{"compound": "Pd₄Te", "space_group": "Fdd2", "system": "(151) slab", "method": "r2SCAN", "surface energy [J/m²]": 1.05}
{"compound": "Hf₂CuGe₄", "space_group": "Cmcm", "system": "(010) slab", "method": "r2SCAN", "surface energy [J/m²]": 1.32}
{"compound": "LuCoO3 perovskite", "space_group": "Pnma", "system": "(201) surface, no spin", "method": "r2SCAN", "remark": "may be polar", "surface energy [J/m²]": 1.96}
{"compound": "Ag₂CdGeTe₃S", "space_group": "Cm", "system": "(001) slab", "method": "r²SCAN+rVV10", "surface energy [J/m²]": 0.36}
{"compound": "Mg₂GeSiN₄", "space_group": "Pc", "system": "(011) slab", "method": "r2SCAN", "remark": "may be polar", "surface energy [J/m²]": 2.16}
{"compound": "Ti3W13", "space_group": "R-3m", "system": "(10-17) surface", "method": "r2SCAN", "surface energy [J/m²]": 3.51}
{"compound": "Fe₂NiB", "space_group": "Pnma", "system": "(010) slab", "method": "r2SCAN", "surface energy [J/m²]": 2.58}
{"compound": "Ti₆O", "space_group": "P3̄1c", "system": "(112̄4) slab", "method": "r2SCAN", "surface energy [J/m²]": 2.31}
{"compound": "Ba₂FeO₄", "space_group": "P2₁/c", "system": "(101̄) slab", "method": "r2SCAN", "remark": "perhaps lowered by a distortion", "surface energy [J/m²]": 0.71}
{"compound": "NiIr₃Si₂", "space_group": "P2₁/m", "system": "(100) slab, nonmagnetic calculation", "method": "r2SCAN", "surface energy [J/m²]": 2.16}
{"compound": "Nb₃Ni", "space_group": "Pm3̄n", "system": "(111) slab, nonmagnetic calculation", "method": "r2SCAN", "surface energy [J/m²]": 2.43}
{"compound": "HfCu₄Cd", "space_group": "F4̄3m", "system": "(110) slab", "method": "r2SCAN", "surface energy [J/m²]": 1.85}
{"compound": "La₃MgO", "space_group": "Pm3̄m", "system": "(110) slab", "method": "r²SCAN+rVV10", "surface energy [J/m²]": 1.24}
{"compound": "xenotime-type GdAsO₄", "system": "(100) slab", "method": "r2SCAN", "surface energy [J/m²]": 0.68}
{"compound": "Sc3Ge2S", "space_group": "Immm", "system": "(010) surface", "method": "r2SCAN", "surface energy [J/m²]": 0.78}
{"compound": "Mo₂TeSe₃", "space_group": "P3m1", "system": "(101̄5) slab", "method": "r²SCAN+rVV10", "remark": "may be polar", "surface energy [J/m²]": 0.99}